First-principles data

crystal, case, method, remark, E_seg vs. substitutional solute in bulk Ru (E_seg < 0: segregation favored) [eV]
Ag at the Σ13 (314̄0) symmetric tilt grain boundary about [0001] in hcp Ru, "solute swapped for a Ru atom 0.9 Å from the plane of the boundary, one per 0.83 nm² of boundary area", r²SCAN, this method missed its lab check, -0.99